Calculated properties

formula & symmetry & system & method & result \\
\hline
tetragonal Al$_2$VTi & P4/mmm & (1 1 0)-oriented surface, 9.6-Å-thick slab & WC & DOS near E$_F$ (about ±0.2 eV) 0.817 states/eV per atom \\
La4YSe5 & I4/m & - & hybrid DFT (HSE06) & DOS near E$_F$ (about ±0.2 eV) 0.448 states/eV per atom \\
YScSb2 & Pmmn & (010) surface, 12.0 Å film & DFT (PBEsol) & DOS near E$_F$ (about ±0.2 eV) 0.163 states/eV per atom \\
rhombohedral RhLa$_2$ & R$\bar{3}$m & - & optPBE-vdW & DOS near E$_F$ (about ±0.2 eV) 1.117 states/eV per atom; Fermi velocity averaged over the Fermi surface 3.272 10⁵ m/s \\